Calculated properties

According to DFT (r2SCAN), a neutral Al antisite on the Ga site in ordered Ga0.5Al1.5O3 (R3) (40-atom simulation cell, with respect to the elemental phases) (remark: doubtful: it includes the strain energy of another functional's geometry) has an E_f of -3.14 eV.